DFT results

h-BN, Mg substitutional on B adjacent to an interstitial H atom, at the measured lattice, charge -1, spin 1/2, about Cs symmetry, nucleus: B with 3 N at 1.48 to 1.51 Å, with the most spin by DD-PBE0 on HSE06 geometries (remark: this charge is never the stable one) → isotropic ¹¹B hyperfine coupling a 78.0 MHz, axial ¹¹B hyperfine coupling b (A∥ = a + 2b) 26.2 MHz, quadrupole coupling eQVzz/h of ¹¹B 0.97 MHz, net spin on the atom (in its Voronoi cell) 0.406 electrons